formula & symmetry & case & method & remark & result \\
\hline
CaBi2 & Cmcm & (010) surface & r2SCAN+rVV10 & - & work function 3.56 eV \\
R-3m RbDyO2(10-11) on F-43m GaAs(110) & - & - & r2SCAN+rVV10 with HSE06 band edges & 4f levels left out & valence offset (film less substrate) -1.88 eV; conduction offset (film less substrate) 1.85 eV \\
Pnma PtSi (100)/Pmn2$_{1}$ Te$_{2}$SO$_{7}$ (110) & - & - & r2SCAN+rVV10 & - & shortest distance across 1.63 Å; interface dipole -0.372 eV \\
P$\bar{6}$m2 MoP (10$\bar{1}$0)/Ia$\bar{3}$ Ho$_{2}$O$_{3}$ (100) & - & - & r2SCAN+rVV10 & this method failed a lab check: work of separation & work of separation 1.23 J/m² \\